Nb₆Fe₇ intermetallic in R3̄m, rhombohedral, under an applied pressure of 4 GPa; HISS; electronic density of states near the Fermi level (within about 0.4 eV): 0.541 states/eV per atom; DOS spin polarization near EF: 32.18 %; maximum local spin moment: 2.962 μ_B
TaNi intermetallic in Pmma, orthorhombic; HSE06; electronic density of states near the Fermi level (within about 0.4 eV): 0.623 states/eV per atom
GaVSe4 in P21212; r2SCAN; electronic density of states near the Fermi level (within about 0.4 eV): 0.540 states/eV per atom; DOS spin polarization near EF: 3.98 %; maximum local spin moment: 1.865 μ_B
TiWRu₃Co₂Ni in I2₁2₁2₁, orthorhombic, under an applied pressure of 2 GPa; SCAN; electronic density of states near the Fermi level (within about 0.4 eV): 0.893 states/eV per atom
Nb2W2CN2 in P1; r2SCAN+SOC; electronic density of states near the Fermi level (within about 0.4 eV): 0.316 states/eV per atom
Hf2Si5C4Ge3 in R3m, at 1 GPa; r2SCAN; electronic density of states near the Fermi level (within about 0.4 eV): 0.260 states/eV per atom
Ti₃Mn₅Co₃Zn intermetallic in P3m1, trigonal; r2SCAN (remark: doubtful); electronic density of states near the Fermi level (within about 0.4 eV): 0.949 states/eV per atom; DOS spin polarization near EF: -14.16 %; maximum local spin moment: 2.446 μ_B
MnWB in P4/mbm; r2SCAN; electronic density of states near the Fermi level (within about 0.4 eV): 0.566 states/eV per atom; DOS spin polarization near EF: 18.80 %
ZrSn3TeS7 in Pm; MS-PBEl; electronic density of states near the Fermi level (within about 0.4 eV): 0.112 states/eV per atom
Cu₂SnSiP₄ in Aem2, orthorhombic; r2SCAN; electronic density of states near the Fermi level (within about 0.4 eV): 0.386 states/eV per atom; total energy with respect to the I4̄-ordered phase: 21.01 meV atom⁻¹
Ta4RuCo7 in P2/m; r2SCAN; electronic density of states near the Fermi level (within about 0.4 eV): 1.019 states/eV per atom; DOS spin polarization near EF: -5.14 %; maximum local spin moment: 1.514 μ_B
In₅GaN₃As₃ in P3m1, trigonal; PBEsol; electronic density of states near the Fermi level (within about 0.4 eV): 0.318 states/eV per atom
ScIn2S4 in Imma; TM; electronic density of states near the Fermi level (within about 0.4 eV): 0.407 states/eV per atom
TaAg₄ intermetallic in C2/m, monoclinic; HSE06; electronic density of states near the Fermi level (within about 0.4 eV): 0.538 states/eV per atom
hafnium zirconium nickel silicide Hf₂ZrNi₄Si₄ in Immm, orthorhombic; HSE06; electronic density of states near the Fermi level (within about 0.4 eV): 0.239 states/eV per atom
barium silver tin selenide BaAg₂SnSe₄ in P4̄2c, tetragonal; PBEsol (remark: doubtful: the cell's symmetry or starting geometry may have kept it from a lower structure); electronic density of states near the Fermi level (within about 0.4 eV): 0.323 states/eV per atom; total energy with respect to the I4̄2m-ordered phase: 113.9 meV atom⁻¹
In₅BN₅Sb in Cm, monoclinic; PBEsol; electronic density of states near the Fermi level (within about 0.4 eV): 0.161 states/eV per atom
Ga₅AlN₂As₄ in Cm, monoclinic; PBEsol; electronic density of states near the Fermi level (within about 0.4 eV): 0.043 states/eV per atom
TlSe-type InGaSe2 in I4/mcm, started as I4cm; WC; electronic density of states near the Fermi level (within about 0.4 eV): 0.142 states/eV per atom; energy relative to the I4/mcm phase: -21.92 meV atom⁻¹
iron nickel platinum nitride Fe₆NiPtN₂ in P4/mmm, tetragonal, P4/mmm chemical order, 67% hetero-pairs; BEEF-vdW; electronic density of states near the Fermi level (within about 0.4 eV): 0.923 states/eV per atom; DOS spin polarization near EF: -63.20 %; maximum local spin moment: 2.525 μ_B
Mg4Zn2STe5 in P3m1; optB88-vdW; electronic density of states near the Fermi level (within about 0.4 eV): 0.205 states/eV per atom
CoAlSn intermetallic in Pnma, orthorhombic; optPBE-vdW; electronic density of states near the Fermi level (within about 0.4 eV): 0.569 states/eV per atom
lanthanum lutetium selenide La₆LuSe₈ in Fm3̄m, cubic; PBEsol; electronic density of states near the Fermi level (within about 0.4 eV): 0.484 states/eV per atom; shear modulus (VRH average): 34.81 GPa; E_VRH: 88.90 GPa; C11: 163.8 GPa; C12: 17.72 GPa; C44: 20.13 GPa
Ti4S5Te3 in P3m1; LDA; electronic density of states near the Fermi level (within about 0.4 eV): 0.485 states/eV per atom